Calculated properties

BaCaMgSb2 (space group Cmc21) by r²SCAN+rVV10 => polar well depth ΔE per atom (upper bound) 39.4 meV per atom, nonpolar reference energy per atom above the polar state 39.4 meV per atom
O28 Ta5 Y11 (space group Pm) by r2SCAN meta-GGA => polar well depth ΔE per atom (upper bound) 25.2 meV per atom, nonpolar reference energy per atom above the polar state 25.2 meV per atom
BaHgS2 (space group Pmc21) by r²SCAN+rVV10 => polar well depth ΔE per atom (upper bound) 36.3 meV per atom, nonpolar reference energy per atom above the polar state 83.3 meV per atom
Al1 Ca1 H1 Si1 (space group P3m1) by r2SCAN meta-GGA => polar well depth ΔE per atom (upper bound) 46.5 meV per atom, nonpolar reference energy per atom above the polar state 46.5 meV per atom
SrCaZnSb2 (space group Cmc21) by r²SCAN+rVV10 => polar well depth ΔE per atom (upper bound) 40.7 meV per atom, nonpolar reference energy per atom above the polar state 40.7 meV per atom
Mo1 O8 V2 (space group Cm) by r²SCAN+rVV10 => polar well depth ΔE per atom (upper bound) 41.8 meV per atom, nonpolar reference energy per atom above the polar state 41.8 meV per atom
ordered GeTe<sub>0.25</sub>Se<sub>0.75</sub> (space group R3m) by r²SCAN+rVV10 => polar well depth ΔE per atom (upper bound) 35.7 meV per atom, nonpolar reference energy per atom above the polar state 35.7 meV per atom